{"formula": "FeNi2S4", "sg": "C2/m, #12", "case": "on the lattice of FeNi2Se4", "xc": "SevenNet-0 (machine-learned potential)", "lowest optical phonon at the zone centre (negative if imaginary) [cm⁻¹]": -68.61}
{"formula": "Hf2N2Te", "sg": "Immm, #71", "xc": "WC", "theoretical band gap [eV]": 0.61}